First-principles data

With r2SCAN+U, we obtain for Cu2NiMn3O8 in P4332 a bulk modulus K of 174 GPa.
Calculations on Mo6Os7Ir2N3 in Cm with DFT-r2SCAN yield a bulk modulus K of 376 GPa.
With DFT-r2SCAN, we obtain for Li14MnN5 in Cmcm a bulk modulus K of 56 GPa.
Calculations on BaGeO3 in Cmcm with DFT-r2SCAN yield a bulk modulus K of 63 GPa.
Calculations on Mn5OsN2 in Cmmm with DFT-r2SCAN yield a bulk modulus K of 146 GPa.
With r2SCAN+U, we obtain for ilmenite-type MgMnO3 a bulk modulus K of 182 GPa.
With DFT-r2SCAN, we obtain for LiBiO3 in Pccn a bulk modulus K of 99 GPa.
With DFT-r2SCAN, we obtain for MnAl7Nb8O31F in Cm a bulk modulus K of 178 GPa.